Task: estimate the r2SCAN meta-GGA result for LaCu2 in P6/mmm.
Answer: mean Bader charge (La) 1.42 e and mean Bader charge (Cu) -0.71 e

Task: estimate the r2SCAN meta-GGA result for Sr2Pt4In3Ge in P-4m2.
Answer: field gradient Vzz (Sr) -0.62 ×10²¹ V/m², field gradient's asymmetry (Sr) 0.42, quadrupole coupling size (Sr) 4.60 MHz, highest NQR line (Sr) 0.755 MHz, field gradient Vzz (Ge) -2.02 ×10²¹ V/m² and field gradient's asymmetry (Ge) 0.00

Q: What does r2SCAN meta-GGA give for La2Rh3Ge5 in Ibam?
A: The field gradient Vzz (La) is -2.31 ×10²¹ V/m², the field gradient's asymmetry (La) is 0.63, the quadrupole coupling size (La) is 11.5 MHz and the highest NQR line (La) is 2.36 MHz.

Task: estimate the HSE06 hybrid DFT result for CsSH in I4/m.
Answer: calculated least direct gap 4.56 eV and calculated band gap with spin-orbit coupling 4.56 eV